Computed values

Q: What does r2SCAN-L give for AuCa$_4$ (space group Pm$\bar{3}$m, No. 221)?
A: The atomic volume is 38.4 Å3/atom.

Q: What does HSEsol give for CuAt (space group F$\bar{4}$3m, No. 216)?
A: The computed bandgap energy is 1.25 eV.

Task: estimate the GGA-PBEsol result for Pt$_2$LaCaAs$_2$ (space group P$\bar{3}$m1, No. 164).
Answer: elastic tensor component C$_{33}$ 102.7 GPa, elastic tensor component C$_{44}$ 34.08 GPa, ν (Hill average) 0.322, longitudinal wave speed c$_L$ in a polycrystal 3.955 km/s, v$_t$ (polycrystal) 2.027 km/s and Θ$_D$ (elastic) 243.6 K

Task: estimate the HSE result for Mo$_3$W (space group Immm, No. 71).
Answer: computed bandgap energy 0.00 eV